Computed values

## NbTiO4 (Pmn21)
PET-MAD-S 1.6 (machine-learned potential) results
B_0: 219 GPa

## RuCo2NiSi8 (R3m)
SevenNet-0 (machine-learned potential) results
B_0: 155 GPa

## Ni2Cu3Al (Pm)
EAM (force field) results
B_0: 81 GPa

## Sc2InN3 (P-3m1)
PW91 results
B_0: 184 GPa

## W3MoSe4Te4 (Pmm2)
PET-MAD-S 1.6+D3(BJ) (machine-learned potential) results
B_0: 36 GPa

## Mg2ZrSiO6 (R3)
PBE results
B_0: 150 GPa

## InS (R3m)
PBE+D3(BJ) results
B_0: 30 GPa

## Sn5C4Ge (R3m)
PET-MAD-S 1.6 (machine-learned potential) results
remark: doubtful: it relaxed to a cell whose proportions differ from the given one's by over 8%
B_0: 106 GPa